Reacted N2O (split into N2 (with no bond to the surface) and O (on Si)) on H–Si(111) (one Si–H bond per top-layer atom) (θ = 0.87 nm⁻²) was studied in r²SCAN on r²SCAN+rVV10 geometries (remark: other products may be lower), where its vacuum-level shift upon adsorption (vs. the adsorbate-free surface) equals 0.09 eV. Within r²SCAN on r²SCAN+rVV10 geometries, the adsorbed product of the step Hf-O-H* + Sn(NMe2)4 → Hf-O-Sn(NMe2)3* + HNMe2 (earlier: HfCl4 binds at O-H and loses Cl as HCl, then H2O replaces the grafted group's Cl with OH, releasing HCl (three times)) on α-cristobalite SiO2(101) with 4.9 single silanols per nm² (coverage 0.61 per nm²) (remark: the product may have lower forms) is found to have a vacuum-level shift upon adsorption (vs. the adsorbate-free surface) of -0.89 eV. Within r²SCAN on r²SCAN+rVV10 geometries, the adsorbed product of the step O-Hf(C5H5)(NMe2)2* + H2O → O-Hf(C5H5)(NMe2)(OH)* + HNMe2 (earlier: HfCp(NMe2)3 binds at O-H and loses NMe2 as HNMe2) on HfO2(-111) (monoclinic, hydroxylated, 2.3 terminal OH nm⁻² + 2.3 bridging OH nm⁻²) (θ = 0.76 nm⁻²) (remark: the product may have lower forms) is found to have a vacuum-level shift upon adsorption (vs. the adsorbate-free surface) of -0.56 eV. Within r²SCAN on r²SCAN+rVV10 geometries, intact adsorbed SiCl2 on hydroxyl-covered (0001) face of alpha-Al2O3 bearing 15.3 bridged OH groups per square nanometre (θ = 0.73 nm⁻²) is found to have a vacuum-level shift upon adsorption (vs. the adsorbate-free surface) of 1.15 eV.